{"formula": "CrPd₁₄Ag", "sg": "No. 123", "xc": "WC", "density of states within about 0.4 eV of the Fermi energy [states/eV per atom]": 1.417, "spin polarization near the Fermi level [%]": 18.84, "maximum local spin moment [μB]": 2.877}
{"formula": "Ge3Si2C", "sg": "P3m1", "case": "Al substituting for Si (site 1 of 2), 1 in 18", "xc": "LDA", "density of states within about 0.4 eV of the Fermi energy [states/eV per atom]": 0.082}